Simulation summary

Pd3CuGa4 (space group R3); DFT-r2SCAN; E_form: -0.52 eV/atom
LiAgBr3 (space group Cc); r2SCAN+rVV10; E_form: -0.85 eV/atom
HfPd6Cu (space group P4/mmm); DFT-r2SCAN; E_form: -0.48 eV/atom
Eu(SH)I (space group P6_3mc); r2SCAN+rVV10; E_form: -1.36 eV/atom
Na4BrCl3 (space group Pm-3m); DFT-r2SCAN; E_form: -2.02 eV/atom
V2CoIrSi2 (space group Pm); DFT-r2SCAN; E_form: -0.60 eV/atom
CsAu(IO3)4 (space group C2); DFT-r2SCAN; E_form: -0.45 eV/atom
CsNdNb2O7 (space group P4/mmm); DFT-r2SCAN; E_form: -3.06 eV/atom